DFT results

Task: estimate the HSE06 result for K2YbHgF6 (C2).
Answer: theoretical minimum vertical gap between the valence and conduction bands 2.52 eV

Task: estimate the r2SCAN result for B2 Fr1 Li5 O6 (No. 15).
Answer: theoretical minimum vertical gap between the valence and conduction bands 3.86 eV, theoretical band gap with SOC 3.86 eV and theoretical lowest direct bandgap including spin-orbit interaction 3.86 eV

Q: What does HSE06 give for Br8 Cs1 Ge2 La1 (No. 2)?
A: The theoretical minimum vertical gap between the valence and conduction bands is 3.89 eV and the theoretical band gap with SOC is 3.66 eV.

Task: estimate the GW (G0W0@r²SCAN) result for La2Pt2O7 (Fd-3m).
Answer: theoretical minimum vertical gap between the valence and conduction bands 2.76 eV, quasi-particle pole strength at the valence band top 0.74, quasiparticle residue at the bottom of the conduction band 0.76, theoretical band gap with SOC 2.30 eV and theoretical lowest direct bandgap including spin-orbit interaction 2.46 eV

Q: What does HSE06 give for Nd1 S4 Sm1 Tl2 (No. 10) (remark: 4f levels left out)?
A: The theoretical minimum vertical gap between the valence and conduction bands is 2.25 eV, the theoretical band gap with SOC is 2.12 eV and the theoretical lowest direct bandgap including spin-orbit interaction is 2.23 eV.

Q: What does HSE06 give for MgV4O10·4H2O (P-1)?
A: The theoretical minimum vertical gap between the valence and conduction bands is 3.33 eV.

Q: What does HSE06 give for barium diselenide (No. 139)?
A: The theoretical minimum vertical gap between the valence and conduction bands is 2.07 eV and the theoretical band gap with SOC is 1.88 eV.

Q: What does HSE06 give for C8H10N4NiO6 (No. 14)?
A: The theoretical minimum vertical gap between the valence and conduction bands is 5.07 eV.

Q: What does HSE06 give for C3H5KN4O3S (No. 14)?
A: The theoretical minimum vertical gap between the valence and conduction bands is 5.92 eV and the theoretical band gap with SOC is 5.92 eV.

Task: estimate the HSE06 result for triclinic Na4P4O12·4H2O.
Answer: theoretical minimum vertical gap between the valence and conduction bands 7.19 eV and theoretical band gap with SOC 7.12 eV

Task: estimate the HSE06 result for B4 O13 Sr7 (No. 15).
Answer: theoretical minimum vertical gap between the valence and conduction bands 5.77 eV and theoretical band gap with SOC 5.77 eV

Q: What does HSE06 give for MnCl4 (P2/c)?
A: The theoretical minimum vertical gap between the valence and conduction bands is 1.75 eV.

Q: What does r2SCAN give for F6 Na2 Np1 (No. 5)?
A: The theoretical minimum vertical gap between the valence and conduction bands is 1.65 eV and the theoretical band gap with SOC is 1.57 eV.

Q: What does r²SCAN+U+rVV10 give for Br9 Cr2 Cs3 Rb1 (No. 164)?
A: The theoretical minimum vertical gap between the valence and conduction bands is 0.25 eV.

Q: What does HSE06 give for half-Heusler HfCoSb?
A: The theoretical minimum vertical gap between the valence and conduction bands is 2.49 eV, the theoretical band gap with SOC is 1.44 eV and the theoretical lowest direct bandgap including spin-orbit interaction is 2.43 eV.

Task: estimate the HSE06 result for CsBaTiF6 (Imma).
Answer: theoretical minimum vertical gap between the valence and conduction bands 3.18 eV